Simulation summary

Ru(0001), with a full layer of H in fcc hollows versus methylated amorphous SiO2 (a model of SiOCH), with 2.8 Si-CH3 and 1.4 OH per nm², initial uptake of bis(ethylcyclopentadienyl)ruthenium with no inhibitor, 10 Pa precursor partial pressure
functional: transition-state theory on r2SCAN+rVV10 (no better than guessing on published processes)
remark: this method missed its lab check on sticking probabilities; first steps on ideal surfaces, not a film's selectivity; one patch of a glass that a learned potential made; the limits are for a further step that takes 1 s or no time; the slab may have a lower form; this approach missed its lab check on selectivity; uptake on H-covered Ru may be too high; uptake on SiOCH may be too high
lower limit of log10 of the uptake rate on H-covered Ru over that on SiOCH (150 °C): 5.6
upper limit of log10 of the uptake rate on H-covered Ru over that on SiOCH (150 °C): 9.5